- Ba<sub>2</sub>ZrSnO<sub>6</sub> (space group Fm-3m): r²SCAN Voigt–Reuss–Hill shear modulus 99.66 GPa, polycrystalline Young's modulus (Hill) 248.2 GPa, C<sub>11</sub> 303.2 GPa, C<sub>12</sub> 92.21 GPa, C<sub>44</sub> 95.97 GPa
- Sr<sub>2</sub>Pd (space group Fm-3m): MACE-MPA-0 (machine-learned potential) Voigt–Reuss–Hill shear modulus 8.96 GPa, polycrystalline Young's modulus (Hill) 23.95 GPa, C<sub>11</sub> 63.09 GPa, C<sub>12</sub> 5.23 GPa, C<sub>44</sub> 2.93 GPa, Poisson's ratio (Hill) 0.337
- ordered Li<sub>0.5</sub>Na<sub>0.5</sub>Al<sub>0.5</sub>Ga<sub>0.5</sub>S<sub>2</sub> (space group I-4): PET-OMat-S (machine-learned potential) Voigt–Reuss–Hill shear modulus 16.40 GPa, polycrystalline Young's modulus (Hill) 43.33 GPa, C<sub>11</sub> 66.59 GPa, C<sub>12</sub> 27.40 GPa, C<sub>13</sub> 34.78 GPa, C<sub>33</sub> 42.45 GPa
- Ag<sub>3</sub>InGa<sub>2</sub>O<sub>6</sub> (space group C2/m): PBEsol Voigt–Reuss–Hill shear modulus 42.78 GPa, polycrystalline Young's modulus (Hill) 116.7 GPa, highest zone-center phonon frequency of the computed cell 637.5 1/cm, E<sub>mix</sub> (ref. AgInO<sub>2</sub> and AgGaO<sub>2</sub>, both R-3m) 13.01 meV/atom, Poisson's ratio (Hill) 0.364, aggregate compressional wave velocity V<sub>P</sub> 5.233 km/s
- NbIrGa (space group P-62m): PET-OMat-S (machine-learned potential) Voigt–Reuss–Hill shear modulus 87.65 GPa, polycrystalline Young's modulus (Hill) 229.1 GPa, C<sub>11</sub> 326.1 GPa, C<sub>12</sub> 164.0 GPa, C<sub>13</sub> 113.6 GPa, C<sub>33</sub> 346.6 GPa
- La<sub>2</sub>YInN (space group P4/mmm): PET-OMAD-S (machine-learned potential) Voigt–Reuss–Hill shear modulus 32.95 GPa, polycrystalline Young's modulus (Hill) 85.76 GPa, highest zone-center phonon frequency of the computed cell 281.4 1/cm, Poisson's ratio (Hill) 0.301, aggregate compressional wave velocity V<sub>P</sub> 4.191 km/s, transverse wave speed c<sub>T</sub> in a polycrystalline solid 2.235 km/s
- PtCuGa (space group P6<sub>3</sub>/mmc): MACE-MPA-0 (machine-learned potential) Voigt–Reuss–Hill shear modulus 41.83 GPa, polycrystalline Young's modulus (Hill) 116.0 GPa, C<sub>11</sub> 247.1 GPa, C<sub>12</sub> 159.2 GPa, C<sub>13</sub> 94.84 GPa, C<sub>33</sub> 339.6 GPa
- ordered In<sub>0.8</sub>Ga<sub>0.2</sub>P<sub>0.2</sub>As<sub>0.8</sub> (space group Imm2): PBEsol Voigt–Reuss–Hill shear modulus 29.39 GPa, polycrystalline Young's modulus (Hill) 75.74 GPa, Poisson's ratio (Hill) 0.289, H<sub>V</sub> (empirical estimate) 4.437 GPa, aggregate compressional wave velocity V<sub>P</sub> 4.282 km/s, transverse wave speed c<sub>T</sub> in a polycrystalline solid 2.334 km/s
- YPdZn (space group Cmcm): PET-OMAD-S (machine-learned potential) Voigt–Reuss–Hill shear modulus 37.46 GPa, polycrystalline Young's modulus (Hill) 99.51 GPa, Poisson's ratio (Hill) 0.328, aggregate compressional wave velocity V<sub>P</sub> 4.374 km/s, transverse wave speed c<sub>T</sub> in a polycrystalline solid 2.213 km/s, Debye temperature (elastic) 277.4 K
- ZnLa<sub>3</sub>O (space group Pm-3m): HSE12s Voigt–Reuss–Hill shear modulus 36.69 GPa, polycrystalline Young's modulus (Hill) 92.48 GPa, C<sub>11</sub> 120.6 GPa, C<sub>12</sub> 36.10 GPa, C<sub>44</sub> 33.40 GPa, Poisson's ratio (Hill) 0.260
- ordered CuGaTe<sub>0.5</sub>S<sub>1.5</sub> (space group C2): PET-MAD-S 1.6 (machine-learned potential) Voigt–Reuss–Hill shear modulus 30.90 GPa, polycrystalline Young's modulus (Hill) 80.81 GPa, highest zone-center phonon frequency of the computed cell 326.7 1/cm, E<sub>mix</sub> (ref. CuGaS<sub>2</sub> and CuGaTe<sub>2</sub>, both I-42d) 38.82 meV/atom, Poisson's ratio (Hill) 0.307, aggregate compressional wave velocity V<sub>P</sub> 4.742 km/s
- ordered In<sub>1.5</sub>Ga<sub>0.5</sub>BP<sub>3</sub> (space group P3m1): PBEsol Voigt–Reuss–Hill shear modulus 38.82 GPa, polycrystalline Young's modulus (Hill) 100.5 GPa, C<sub>11</sub> 120.5 GPa, C<sub>12</sub> 54.11 GPa, C<sub>13</sub> 47.23 GPa, C<sub>33</sub> 209.2 GPa
- SrAgAuAl<sub>3</sub> (space group P6<sub>3</sub>/mmc): PET-OMAD-S (machine-learned potential) Voigt–Reuss–Hill shear modulus 43.66 GPa, polycrystalline Young's modulus (Hill) 110.5 GPa, highest zone-center phonon frequency of the computed cell 361.2 1/cm, E<sub>mix</sub> (ref. SrAg<sub>2</sub>Al<sub>3</sub> and SrAu<sub>2</sub>Al<sub>3</sub>, both P6/mmm) -0.674 meV/atom, Poisson's ratio (Hill) 0.265, aggregate compressional wave velocity V<sub>P</sub> 4.514 km/s
- Ga<sub>4</sub>BAs<sub>5</sub> (space group R3m): GFN1-xTB (tight binding) Voigt–Reuss–Hill shear modulus 31.73 GPa, polycrystalline Young's modulus (Hill) 82.37 GPa, C<sub>11</sub> 109.3 GPa, C<sub>12</sub> 51.47 GPa, C<sub>13</sub> 38.24 GPa, C<sub>33</sub> 137.7 GPa
- CoAl<sub>2</sub> (space group Cmcm): PET-OMat-S (machine-learned potential) Voigt–Reuss–Hill shear modulus 66.77 GPa, polycrystalline Young's modulus (Hill) 171.9 GPa, Poisson's ratio (Hill) 0.287, aggregate compressional wave velocity V<sub>P</sub> 6.820 km/s, transverse wave speed c<sub>T</sub> in a polycrystalline solid 3.726 km/s, Debye temperature (elastic) 526.2 K
- Fr3Cs3H2Br4 (space group C2/m): PET-MAD-S 1.6 (machine-learned potential) Voigt–Reuss–Hill shear modulus 4.40 GPa, polycrystalline Young's modulus (Hill) 11.33 GPa, Poisson's ratio (Hill) 0.287, aggregate compressional wave velocity V<sub>P</sub> 1.841 km/s, transverse wave speed c<sub>T</sub> in a polycrystalline solid 1.006 km/s, Debye temperature (elastic) 94.45 K
- Zr<sub>5</sub>RuAl<sub>4</sub> (space group P4/mmm): PET-MAD-S 1.6 (machine-learned potential) Voigt–Reuss–Hill shear modulus 54.28 GPa, polycrystalline Young's modulus (Hill) 139.6 GPa, C<sub>11</sub> 185.2 GPa, C<sub>12</sub> 70.72 GPa, C<sub>13</sub> 77.41 GPa, C<sub>33</sub> 157.0 GPa
- ordered MgMnSi<sub>0.5</sub>Ge<sub>0.5</sub> (space group Imma): SevenNet-0 (machine-learned potential) (remark: not the ground state) Voigt–Reuss–Hill shear modulus 18.65 GPa, polycrystalline Young's modulus (Hill) 51.09 GPa, highest zone-center phonon frequency of the computed cell 319.5 1/cm, E<sub>mix</sub> (ref. MgMnSi and MgMnGe, both P4/nmm) 1.076 meV/atom, Poisson's ratio (Hill) 0.370, aggregate compressional wave velocity V<sub>P</sub> 4.434 km/s
- Li<sub>3</sub>ScPd<sub>4</sub> (space group Im-3m): PET-OMAD-S (machine-learned potential) Voigt–Reuss–Hill shear modulus 33.05 GPa, polycrystalline Young's modulus (Hill) 88.36 GPa, highest zone-center phonon frequency of the computed cell 425.6 1/cm, E<sub>mix</sub> (ref. ScPd and LiPd, both Pm-3m) -58.99 meV/atom, Poisson's ratio (Hill) 0.337, aggregate compressional wave velocity V<sub>P</sub> 4.292 km/s
- B2 RhAl (space group Pm-3m): PET-OMAD-S (machine-learned potential) Voigt–Reuss–Hill shear modulus 99.10 GPa, polycrystalline Young's modulus (Hill) 253.3 GPa, C<sub>11</sub> 299.4 GPa, C<sub>12</sub> 135.8 GPa, C<sub>44</sub> 112.7 GPa, Poisson's ratio (Hill) 0.278
- MoW3O8 (space group Pm-3m): HSE06 Voigt–Reuss–Hill shear modulus 192.6 GPa, polycrystalline Young's modulus (Hill) 481.2 GPa, highest zone-center phonon frequency of the computed cell 723.0 1/cm, maximum local spin moment 1.512 μ_B, Poisson's ratio (Hill) 0.250, aggregate compressional wave velocity V<sub>P</sub> 7.292 km/s
- MgGeF6 (space group Fm-3m): PET-MAD-S 1.6 (machine-learned potential) Voigt–Reuss–Hill shear modulus 47.07 GPa, polycrystalline Young's modulus (Hill) 119.8 GPa, C<sub>11</sub> 213.1 GPa, C<sub>12</sub> 24.76 GPa, C<sub>44</sub> 28.41 GPa, Poisson's ratio (Hill) 0.272
- Y3LuGa3B (space group Cm): MACE-MPA-0 (machine-learned potential) Voigt–Reuss–Hill shear modulus 34.55 GPa, polycrystalline Young's modulus (Hill) 87.21 GPa, highest zone-center phonon frequency of the computed cell 334.8 1/cm, Poisson's ratio (Hill) 0.262, aggregate compressional wave velocity V<sub>P</sub> 4.147 km/s, transverse wave speed c<sub>T</sub> in a polycrystalline solid 2.354 km/s
- MgTlBi (space group F-43m): PBEsol Voigt–Reuss–Hill shear modulus 16.84 GPa, polycrystalline Young's modulus (Hill) 43.99 GPa, C<sub>11</sub> 73.96 GPa, C<sub>12</sub> 19.82 GPa, C<sub>44</sub> 12.13 GPa
- Ta<sub>2</sub>ZrAsP<sub>2</sub> (space group Amm2): PET-MAD-S 1.6 (machine-learned potential) Voigt–Reuss–Hill shear modulus 107.1 GPa, polycrystalline Young's modulus (Hill) 261.6 GPa, Poisson's ratio (Hill) 0.221, aggregate compressional wave velocity V<sub>P</sub> 5.610 km/s, transverse wave speed c<sub>T</sub> in a polycrystalline solid 3.357 km/s, Debye temperature (elastic) 428.6 K
- ordered Cs<sub>0.5</sub>Na<sub>0.5</sub>AgSe (space group P-3m1): PBEsol Voigt–Reuss–Hill shear modulus 15.84 GPa, polycrystalline Young's modulus (Hill) 41.13 GPa, C<sub>11</sub> 83.22 GPa, C<sub>12</sub> 36.97 GPa, C<sub>13</sub> 23.71 GPa, C<sub>33</sub> 28.05 GPa
- W<sub>2</sub>MoS<sub>5</sub>Se (space group Cm): PET-OMAD-S+D3(BJ) (machine-learned potential) Voigt–Reuss–Hill shear modulus 53.29 GPa, polycrystalline Young's modulus (Hill) 131.1 GPa, Poisson's ratio (Hill) 0.230
- InAl<sub>5</sub>P<sub>3</sub>Bi<sub>3</sub> (space group P3m1): PET-MAD-S 1.6 (machine-learned potential) Voigt–Reuss–Hill shear modulus 26.85 GPa, polycrystalline Young's modulus (Hill) 69.37 GPa, C<sub>11</sub> 89.11 GPa, C<sub>12</sub> 34.75 GPa, C<sub>13</sub> 34.76 GPa, C<sub>33</sub> 116.8 GPa
- Ir<sub>4</sub>Sb<sub>3</sub>AsTe<sub>4</sub> (space group Cm): HSE06 Voigt–Reuss–Hill shear modulus 83.05 GPa, polycrystalline Young's modulus (Hill) 207.6 GPa, highest zone-center phonon frequency of the computed cell 243.6 1/cm, E<sub>mix</sub> (ref. IrAsTe and IrSbTe, both Pmn21) 16.32 meV/atom, Poisson's ratio (Hill) 0.250, aggregate compressional wave velocity V<sub>P</sub> 4.821 km/s
- NbOsP (space group F-43m): PET-OMat-S (machine-learned potential) Voigt–Reuss–Hill shear modulus 69.46 GPa, polycrystalline Young's modulus (Hill) 187.4 GPa, C<sub>11</sub> 275.9 GPa, C<sub>12</sub> 172.5 GPa, C<sub>44</sub> 84.66 GPa, Poisson's ratio (Hill) 0.349
- MgZn3Ge2O8 (space group R-3m): SevenNet-l3i5 (machine-learned potential) Voigt–Reuss–Hill shear modulus 67.57 GPa, polycrystalline Young's modulus (Hill) 178.2 GPa, highest zone-center phonon frequency of the computed cell 693.5 1/cm, E<sub>mix</sub> (ref. Mg<sub>2</sub>GeO<sub>4</sub> and Zn<sub>2</sub>GeO<sub>4</sub>, both Fd-3m) -1.081 meV/atom, Poisson's ratio (Hill) 0.319, aggregate compressional wave velocity V<sub>P</sub> 6.817 km/s
- ordered RbAgSe<sub>0.5</sub>Te<sub>0.5</sub> (space group P-6m2): N12 Voigt–Reuss–Hill shear modulus 14.23 GPa, polycrystalline Young's modulus (Hill) 35.92 GPa, C<sub>11</sub> 65.28 GPa, C<sub>12</sub> 30.78 GPa, C<sub>13</sub> 9.21 GPa, C<sub>33</sub> 27.68 GPa